First-principles data

ZrRh intermetallic (Pnma)
functional: DFT-PBEsol
electron-phonon coupling strength λ: 0.289
electronic mean free path at T = 300 K: 7.051 nm

Ca2Cu2In intermetallic (Immm)
functional: DFT-r2SCAN
electron-phonon coupling strength λ: 0.277
electronic mean free path at T = 300 K: 12.08 nm

Sr2ZnAl6 intermetallic (C2/m)
functional: DFT-r2SCAN
electron-phonon coupling strength λ: 0.425
electronic mean free path at T = 300 K: 8.551 nm

Ti3InC (titanium indium carbide) (Cmmm), with the lattice vectors of Ti3InN
functional: DFT-PBEsol
electron-phonon coupling strength λ: 0.271
electronic mean free path at T = 300 K: 4.924 nm

LaYPtZn (Amm2)
functional: DFT-r2SCAN
electron-phonon coupling strength λ: 0.663
electronic mean free path at T = 300 K: 2.787 nm

GeMoSi3Ti (C2)
functional: DFT-r2SCAN
electron-phonon coupling strength λ: 0.338
electronic mean free path at T = 300 K: 7.628 nm

Zr2N (zirconium nitride) (Pnnm)
functional: DFT-PBEsol
electron-phonon coupling strength λ: 0.369
electronic mean free path at T = 300 K: 7.051 nm

PtCu3 intermetallic (Cmmm), with the lattice vectors of PtPd3
functional: DFT-r2SCAN
electron-phonon coupling strength λ: 0.278
electronic mean free path at T = 300 K: 12.43 nm